When BeZnS2 (beryllium zinc sulfide) in No. 115 (uniaxial [001] strain of -1.5%) is calculated with DD-r²SCANH, the calculated energy gap is 4.6 eV.